Calculated properties

With PBEsol on r2SCAN geometries, we obtain for palladium in place of an titanium atom in amorphous Ti38B25N37 (mean over sites) (remark: not checked against measurements; a learned potential made the glass; sites were chosen for an easy hop of the host's atom) a hopping barrier to a neighbouring vacant Ti site of 0.79 eV.
Calculations on Sn on Ti's site in amorphous Ti38B25N37 (mean over sites) with PBEsol on r2SCAN geometries (remark: not checked against measurements; a learned potential made the glass; some hops don't start from their lowest state; sites were chosen for an easy hop of the host's atom) yield a hopping barrier to a neighbouring vacant Ti site of 0.18 eV.